Simulation summary

According to r²SCAN, Gd2Zn17 in R-3m has a magnetization M of 0.00 μB/atom.
According to r²SCAN, Sr2CrRuO6 in R-3 has an average volume per atom of 11.9 Å³/atom.